Simulation summary

HSE06 on r2SCAN geometries gives a Ga atom (with a share of the trapped electrons; neighbours O at 1.86, 1.93 and 1.93 Å; nearest metal Ga at 2.55 Å; 1.32 Å from the defect) at an O vacancy (charge 0; the missing O was bonded to 2 Ga and 1 Zn; nearest metals Ga at 1.3 Å, Ga at 1.5 Å, Zn at 3.1 Å, Ga at 3.9 Å and In at 3.9 Å) in amorphous InGaZnO4 of low density (5.24 g/cm³) (remark: such values missed their lab check; a learned potential made the glass) a quadrupole coupling C_Q of ⁷¹Ga of -15.1 MHz and a field-gradient asymmetry η of 0.57. HSE06 predicts that a regular Ge-Ge bond with added 2 H near the interface of GeO2 on Ge(001) (model 2) (0.0 Å into the Ge from interface 1) (remark: one site in one model; the passivant doesn't stay bonded at the defect; the defect moves or rebonds away from this site; this method missed its lab check) has an isotropic Ge-73 hyperfine coupling of the atom with the most spin (charge state +1) of -300.0 MHz. PBEsol gives the molybdenum-containing Σ = 3 (112)[1-10] symmetrical tilt boundary in face-centred cubic Rh (1.41 solutes per nm² of boundary) (remark: the same calculation in r2SCAN missed its lab check; the solute's site lies off the boundary plane) a segregation energy from its most stable site in bulk Rh (negative if bound) (most stable site) of 0.05 eV. r2SCAN gives an O atom (bonded to 2 In and 2 Zn; 2.97 Å from the defect) at interstitial H (charge -1; as H on metal; nearest metals Zn at 1.6 Å, Zn at 1.6 Å, In at 2.9 Å, In at 2.9 Å and In at 3.2 Å) in a-InZnO (In:Zn = 1:1) (remark: such values missed their lab check; a learned potential made the glass; usually not the lowest form at this charge; includes a lasting rearrangement of the glass) a quadrupole coupling C_Q of ¹⁷O of -3.94 MHz and a field-gradient asymmetry η of 0.24. LDA on r2SCAN+rVV10 geometries gives an unsupported 6-cation-layer Hf<sub>0.5</sub>Zr<sub>0.5</sub>O<sub>2</sub> (-111) slab cleaved from the monoclinic P21/c phase (Hf/Zr alternating plane by plane, clean surfaces, 1 substitutional Mg at Hf sites with 1 O vacancy in a 44 Å² lateral cell, dopants in the second cation layer from the surface) (remark: not checked against measurements; includes a move of the O vacancy to the surface) a solution energy (taking up rock-salt MgO and giving off monoclinic HfO2) of 1.284 eV per Mg and a change on doping in the vacuum-level step (face near the dopants minus far face) of -0.66 eV. r2SCAN predicts that near-interfacial O_i defect in an a-HfO<sub>2</sub>/a-SiO<sub>2</sub> stack (1.0 Å from interface 2 inside amorphous HfO<sub>2</sub>, coordinated by 2 Hf + 1 O in the +2 charge state and by 2 Hf + 1 Si in the -2 state) (remark: one site in one model; shallow levels aren't counted; the defect moves or rebonds away from this site) has a stable charge with the Fermi level at the VBM of amorphous HfO2 of 2 e and a stable charge with the Fermi level at the CBM of amorphous HfO2 of -2 e. LAK with a full core hole on r2SCAN geometries gives an O atom (neighbours Ga at 1.90 Å (which has 4 O), Zn at 1.96 Å (4 O), Zn at 1.98 Å (4 O), Zn at 2.36 Å (5 O)) in a-GaZnO (Ga:Zn = 1:5) (undefected host, quenched structure no. 4, broadening width 1 eV, energies corrected to reproduce the experimental peak in ZnO) (remark: such values missed their lab check; a learned potential made the glass) an onset of the O K-edge absorption (where the cross-section reaches 0.25 Mb) of 532.21 eV, a centroid of the O K-edge absorption (over 528 to 548 eV) of 538.36 eV, a peak energy of the O K-edge absorption (1st of 2 peaks) of 534.5 eV and a peak energy of the O K-edge absorption (2nd of 2 peaks) of 542.6 eV. HISS gives interstitial H in the near-interface region of the Al<sub>2</sub>O<sub>3</sub>/In-terminated InP(001) system (1.5 Å into the InP from interface 2, the lower cation-terminated (001) face of InP against Al2O3, bonded to 1 P at charge +1, bonded to 2 In at charge -1, Fermi level at the VBM of InP, against H2 molecules) (remark: one site in one model; not checked against measurements) a formation energy (charge +1) of -0.91 eV, a formation energy (charge 0) of 1.15 eV and a formation energy (charge -1) of 2.90 eV. HSE06 predicts that Nb on W's site beside C on S's site in free-standing monolayer 2H-WS2 (remark: a lower bound, as the guest's own compounds aren't counted; not checked against measurements) has a formation energy when neutral (W-rich, with Nb from bcc Nb and C from graphite) of 2.02 eV and a formation energy when neutral (S-rich, with Nb from bcc Nb and C from graphite) of 0.65 eV. rev-vdW-DF2 predicts that an ordered monolayer of the sulfonic acid C6H6O3S (R-SO3H → RSO3* + ½ H2, R = phenyl) on clean Co(0001) (2-molecule cell, 4.76 molecules/nm²) (remark: this kind of calculation missed its lab check) has a monolayer thickness (from the uncoated surface's top atom to the molecules', not counting H) of 7.0 Å. HSE06 on r2SCAN geometries gives Se-doped AlN (P63mc, 2.78% of N sites substituted, 1.3×10²¹ cm⁻³) (neutral dopant superlattice, lattice fixed at the undoped r2SCAN value, C<sub>s</sub> site, without SOC) (remark: not checked against measurements) a magnetic moment per dopant of 1 μB, a magnetic moment on Se of 0.00 μB and a magnetic moment on Se's neighbors of 0.12 μB. r2SCAN+rVV10 gives the polar Pca2₁ phase of HfO<sub>2</sub> with 9.38 cat.% Al and 9.38 cat.% V (zero stress, single Hf<sub>26</sub>Al<sub>3</sub>V<sub>3</sub>O<sub>64</sub> SQS, single domain, axis 1 ∥ long axis, axis 3 ∥ P (fluorite reference)) (remark: not checked against measurements; functionals disagree widely) a piezoelectric constant e33 of -1.44 C/m².